{"compound": "YSb5O14", "space_group": "P21", "method": "r2SCAN", "G-modulus [GPa]": 85, "E-modulus [GPa]": 214}
{"compound": "TlIO3", "space_group": "R3m", "method": "r2SCAN", "net spin moment [μB per atom]": 0.0}
{"compound": "Zr5Hg4C2N2", "space_group": "P3m1", "system": "(0001) surface", "method": "r2SCAN", "remark": "on the first side of (0001), next to Hg", "H2 dissociation barrier starting from the gas-phase molecule at the r2SCAN level [eV]": 1.63, "dissociative chemisorption energy of H2 with fragments on neighbouring sites at the r²SCAN level [eV]": 1.20, "transition-state energy ETS for dissociative adsorption of H2 (r²SCAN) [eV]": 1.63}
{"compound": "Mn8Co13Sb8", "space_group": "I-4m2", "method": "r2SCAN", "average volume per atom [Å³ per atom]": 14}
{"compound": "ZrTi3Si4", "space_group": "Pmmn", "system": "(001)-oriented surface", "method": "RPBE", "RPBE ΔE_ads(*C) [eV]": 1.87}
{"compound": "Te2Se", "space_group": "P63mc", "method": "HSE06", "calculated direct band gap [eV]": 0.85, "calculated electronic band gap Eg with SOC included [eV]": 0.41}
{"compound": "ScNbFeAl3", "space_group": "R-3m", "method": "r2SCAN", "net spin moment [μB per atom]": 0.3}
{"compound": "V2Ni7", "space_group": "C2/m", "method": "r2SCAN", "bulk modulus [GPa]": 238}
{"compound": "Hg2GeSiAs4", "space_group": "I-4", "method": "r2SCAN+rVV10", "net spin moment [μB per atom]": 0.0}
{"compound": "AgIn3Se5", "space_group": "C2221", "method": "r2SCAN+rVV10", "average volume per atom [Å³ per atom]": 28}
{"compound": "Zn5O4S", "space_group": "Cmc21", "method": "r2SCAN", "bulk modulus [GPa]": 129}
{"compound": "VAlGe", "space_group": "Fdd2", "method": "r2SCAN+rVV10", "calculated bandgap [eV]": 0.0}
{"compound": "MoSiO5", "space_group": "Pnma", "method": "r2SCAN+U+rVV10", "net spin moment [μB per atom]": 0.0}
{"compound": "MgNiSiO4", "space_group": "Imma", "method": "HSE06", "maximum local moment m_max [μ_B]": 1.71, "magnetic polarization J [T]": 0.00, "magnetic energy difference ΔE = E_other − EFM (lowest-energy other order) [meV per magnetic atom]": -6}
{"compound": "Ti4SnC3", "space_group": "P63/mmc", "system": "(10-12) surface", "method": "r2SCAN", "E_vac − EF [eV]": 3.5}
{"compound": "HfZr2Al12C12", "space_group": "P-3m1", "method": "r2SCAN", "bulk modulus [GPa]": 186}